PBEsol run on theta-Al2Cu (I4/mcm), +3% biaxial strain in the (001) plane finished: E_strain = 16.39 meV atom⁻¹, average in-plane stress (tensile positive) = 6.018 GPa
PBEsol run on TiTaGe2 (Pmm2), +2.4% biaxial strain in the (001) plane finished: volume = 16 Å^3/atom